| Formula | Space group | System | Method | Remark | Result |
|---|---|---|---|---|---|
| scandium indium fluoride ScInF₆ | R-3, No. 148 | (10-10)-oriented surface, film 8.1 angstroms in thickness | r2SCAN | doubtful: the cells may differ in a second way, such as a distortion that only some of them made, so their differences needn't come from the stated change | electron affinity 4.87 eV |
| Li₄SSe (11-20) surface | R-3m, No. 166 | film 8.3 angstroms in thickness | PBE | - | computed band gap 3.29 eV |
| tetragonal HfO₂ (100) surface | - | film 7.1 angstroms in thickness | LDA | - | ionization energy 6.03 eV |
| barium palladium mercury oxide Ba₂Pd₇Hg₃O₁₄ | C2/m, No. 12 | neutral interstitial Hg (Hgᵢ), 26 atoms/cell | r2SCAN | - | density of states within about 0.4 eV of the Fermi level 0.269 states/eV per atom |